{"formula": "TaCo2Al5", "sg": "I4/mmm", "xc": "r2SCAN", "bulk modulus [GPa]": 162}